Calculated properties

BEEF-vdW gives BaMgCu2P2 (P-3m1, #164) a V/N of 19.2 Å3/atom.